DFT results

Task: estimate the GGA-PBEsol result for Ti2NbSb in P4/mmm.
Answer: volume 17.6 Å³/atom

Task: estimate the LDA result for V2B in I4/mcm.
Answer: formation energy -0.58 eV/atom

Task: estimate the GGA-PBEsol result for ScNiCuAl in P-3m1.
Answer: bulk modulus 123 GPa

Q: What does PET-MAD-S 1.6 (machine-learned potential) give for Pd2Pt6In in Imm2?
A: The formation energy is -0.23 eV/atom.

Task: estimate the GGA-PBEsol result for K2CaHfSe4 in P2/m.
Answer: theoretical band gap 0.81 eV

Q: What does GGA-PBEsol give for Cd2Pb3S3Se2 in R-3m?
A: The median energy of the optical transitions is 3.005 eV.

Q: What does r²SCAN give for TmAgSe2 in P-421m?
A: The net magnetic moment is 0.49 μB/atom.

Q: What does HSE give for TaNbO5 in Pm (+1.6% biaxial strain in the (001) plane)?
A: The theoretical smallest direct gap is 3.392 eV.